LDA predicts that VCoNi<sub>2</sub>Si<sub>5</sub> (#44) has a N(E) within ~0.2 eV of E<sub>F</sub> of 0.376 states/eV per atom.
GGA-PBEsol gives the (001) Ag<sub>4</sub>Cu<sub>3</sub> surface (#12) (t<sub>film</sub> = 22.6 Å) a N(E) within ~0.2 eV of E<sub>F</sub> of 0.302 states/eV per atom.
HISS predicts that the (0001) ZrCu<sub>3</sub> surface (#194) (t<sub>film</sub> = 10.4 Å) has a N(E) within ~0.2 eV of E<sub>F</sub> of 0.605 states/eV per atom.
HISS gives Au<sub>4</sub>Cu<sub>4</sub>Ge (#139) a N(E) within ~0.2 eV of E<sub>F</sub> of 0.222 states/eV per atom.
HSE predicts that Pt<sub>2</sub>PdSn<sub>6</sub> (#164) has a N(E) within ~0.2 eV of E<sub>F</sub> of 0.277 states/eV per atom.
r²SCAN gives ZnIn<sub>5</sub>Ga<sub>4</sub> (#12) (remark: doubtful) a N(E) within ~0.2 eV of E<sub>F</sub> of 0.359 states/eV per atom.
vdW-DF2 predicts that a thin (010)-oriented layer of Pt<sub>5</sub>Ni (approx. thickness 12 Å, Cu instead of the outermost Pt) (remark: doubtful) has a N(E) within ~0.2 eV of E<sub>F</sub> of 1.252 states/eV per atom.
GGA-PBEsol predicts that MgVN<sub>2</sub> (#166) has a N(E) within ~0.2 eV of E<sub>F</sub> of 0.572 states/eV per atom, a ⟨v<sub>F</sub>⟩ of 2.949 10⁵ m/s, a spin polarization around the Fermi energy of 8.60 %, a G<sub>Hill</sub> of 169.1 GPa, a modulus of elasticity (Hill average) of 406.7 GPa and a second-order elastic constant C<sub>11</sub> of 468.7 GPa.
vdW-DF3-opt2 gives the (311) L12 AuCu<sub>3</sub> surface (#221) (t<sub>film</sub> = 4.5 Å) a N(E) within ~0.2 eV of E<sub>F</sub> of 0.329 states/eV per atom.
PBEsol+SOC predicts that BaMnP (#129) has a N(E) within ~0.2 eV of E<sub>F</sub> of 0.654 states/eV per atom, a largest single-site spin moment (m<sub>max</sub>) of 1.593 μ_B and a maximum absolute site-resolved orbital moment m<sub>orb</sub> of 0.025 μ_B.
r²SCAN gives the (11-20) surface of Hf4SnC2Se (P-6m2) (5.0 Å film) a N(E) within ~0.2 eV of E<sub>F</sub> of 0.592 states/eV per atom.
r²SCAN predicts that PuGe3 (Pm-3m) (remark: not the ground state) has a N(E) within ~0.2 eV of E<sub>F</sub> of 0.830 states/eV per atom, a ⟨v<sub>F</sub>⟩ of 3.691 10⁵ m/s, a spin polarization around the Fermi energy of 37.01 % and a largest single-site spin moment (m<sub>max</sub>) of 4.909 μ_B.
HSE gives the (101) Zr<sub>4</sub>Mn surface (#87) (t<sub>film</sub> = 8.9 Å) a N(E) within ~0.2 eV of E<sub>F</sub> of 0.715 states/eV per atom.
r²SCAN predicts that the (0001) Ru<sub>4</sub>Co surface (#166) (t<sub>film</sub> = 10.6 Å) has a N(E) within ~0.2 eV of E<sub>F</sub> of 1.236 states/eV per atom and a spin polarization around the Fermi energy of 6.36 %.
HSE predicts that the (110) FeRh<sub>5</sub>Ga<sub>4</sub> surface (#123) (t<sub>film</sub> = 4.2 Å) has a N(E) within ~0.2 eV of E<sub>F</sub> of 0.352 states/eV per atom and a largest single-site spin moment (m<sub>max</sub>) of 3.662 μ_B.
WC predicts that a (110) film of Mn2Fe3Co2 (about 11 Å thick (on the ordered crystal's own axes), with Ni for the outermost Co) has a N(E) within ~0.2 eV of E<sub>F</sub> of 1.297 states/eV per atom, a spin polarization around the Fermi energy of -0.71 % and a largest single-site spin moment (m<sub>max</sub>) of 2.583 μ_B.